First-principles data

formula, symmetry, case, functional, remark, result, experimental value
alpha-W2La2O9, -, interstitial aluminum, "the study of a defect (r²SCAN, against HSE06's band edges, with one trapped carrier's self-interaction removed)", -, "defect formation energy for a midgap Fermi level, minimized over the allowed atomic chemical potentials -2.03 eV; ΔEf of the interstitial (EF at mid-gap, μ of the pure element) -5.35 eV", -
α-VNaO3 (110), -, -, r²SCAN, -, E_vac − E_VBM 7.22 eV, -
tantalum vanadium carbide (TaV2C), No. 8, (101) surface, r²SCAN, -, surface energy σ 2.17 J/m^2, -
HfBi, Cmcm, -, r²SCAN, -, atomic volume 24.6 Å³ per atom, -
β-Al3Dy (01-15), -, -, GGA-PBEsol, -, surface energy σ 1.44 J/m^2, -
SnS2, Fd-3m, -, DD-r²SCANH with spin-orbit coupling, -, calculated band gap Eg 2.46 eV, "SnS2 (2H, P-3m1): band gap = 2.2 eV (indirect)"
CoTi7C16O48 (1-10), No. 2, -, r²SCAN, may be polar, surface energy σ 0.56 J/m^2, -
magnesium cadmium selenide (Mg3CdSe4), No. 215, -, r²SCAN+rVV10, -, hydrogenic donor ionization energy ED 54.9 meV; donor Bohr radius 18.1 angstrom; static permittivity εs in the screened Coulomb potential of a point charge 7.3, -